Computed values

Formula; Space group; Method; Result
ZrMnGeC; P-6m2, #187; r2SCAN; "near-Fermi-level density of states (DOS, window half-width ≈ 0.4 eV) 0.427 states/eV per atom; spin polarization near the Fermi level -15.53 %; largest on-site spin moment 3.149 μB"
InSnBi; P3m1, #156; WC; near-Fermi-level density of states (DOS, window half-width ≈ 0.4 eV) 0.521 states/eV per atom